DFT results

Rb3TlCe2Se6 (space group C2/m); r2SCAN+SOC; valence spin splitting 0.00 meV; valence spin splitting coefficient α 0.00 eV Å; conduction spin splitting 0.00 meV; conduction spin splitting coefficient α 0.00 eV Å
Ta2MnB2 (space group Immm); r²SCAN; sizes of spin moments (with spin-orbit coupling, Mn) 1.99 μB
Ba14Rh3Ag6 (space group P3m1); r²SCAN; plasma frequency 1.30 eV; rms Fermi velocity 1.97 ×10⁵ m/s; resistivity times mean free path 63.0 ×10⁻¹⁶ Ω m²; lowest plasma frequency 1.09 eV; highest plasma frequency 1.39 eV; resistivity times mean free path along best axis 56.8 ×10⁻¹⁶ Ω m²
Hf2Ir2BiSb (space group Pm), 193Ir Mössbauer spectrum; r²SCAN; mean isomer shift against Ir metal 0.39 mm/s
Rb2TaCl6 (space group I4/mmm); r2SCAN+rVV10; distance to the next valence band of its spin 2.99 eV
Mg3Sc4Se8 (space group C2/m); r²SCAN; electrons per atom (filled shells, Sc 3d) 1.8; electrons per atom (filled shells, Se 4p) 5.0; band centre from the Fermi level (filled shells, Se 4p) -4.48 eV
C8N2F4 (space group P2_12_12_1); r2SCAN+rVV10; electrons per atom (filled shells, C 2p) 2.4; band centre from the valence band top (filled shells, C 2p) -5.28 eV; electrons per atom (filled shells, N 2p) 3.5; band centre from the valence band top (filled shells, N 2p) -2.66 eV; electrons per atom (filled shells, F 2p) 5.2; band centre from the valence band top (filled shells, F 2p) -5.82 eV
V5Mo4 (space group I4/mmm); r²SCAN; bulk modulus 228 GPa